Computed values

Within HISS, the (010) surface of Pb3CdSeTe3 [Amm2] (8.8 Å film) is found to have a calculated minimum direct energy gap of 1.758 eV. Within HISS, the (010) surface plane of monoclinic BaCs<sub>2</sub>I<sub>4</sub> [C2/m, No. 12] (7.6 Å thick film) is found to have a calculated minimum direct energy gap of 4.240 eV. hexagonal CuNi<sub>6</sub>Ge [P-6m2, No. 187] was studied in DFT (r2SCAN), where its mean density of states in a window of roughly ±0.4 eV centred on E<sub>F</sub> equals 0.943 states/eV per atom, its spin polarisation of the electronic states near the Fermi level equals -52.71 % and its maximum local spin moment equals 0.418 Bohr magnetons. Within DFT-PBEsol, a W<sub>Pt</sub><sup>0</sup> center (site 2 of 5) in tetragonal Pt<sub>14</sub>RhW [P4/mmm, No. 123] (supercell size: 32 atoms, reference: pure elements) is found to have a formation energy of -0.24 eV. The (110) surface plane of orthorhombic In<sub>3</sub>As<sub>2</sub>Sb [Cmc2<sub>1</sub>, No. 36] (8.6 Å thick film) was studied in HISS+SOC, where its electron affinity χ equals 3.71 eV. Within MS-PBEl, a Ru<sub>i</sub><sup>0</sup> center in tetragonal Ru<sub>3</sub>Ta<sub>2</sub>La [P4/mmm, No. 123] (supercell size: 24 atoms, reference: pure elements) (remark: doubtful: it includes the strain energy of another functional's geometry) is found to have a formation energy of 3.93 eV. A Nb<sub>Zr</sub> center in tetragonal ordered Hf<sub>1.5</sub>Zr<sub>0.5</sub>Rh [P4mm, No. 99] (on 1 of 4 sublattice sites) was studied in DFT-PBEsol, where its mean density of states in a window of roughly ±0.4 eV centred on E<sub>F</sub> equals 0.730 states/eV per atom. A Se<sub>S</sub> center (site 1 of 2) in monoclinic MnMg<sub>5</sub>S<sub>6</sub> [C2/m, No. 12] (Se doping level: 16.7%) was studied in DFT-PBEsol, where its net spin magnetisation per cell equals 5 Bohr magnetons and its maximum local spin moment equals 4.309 Bohr magnetons.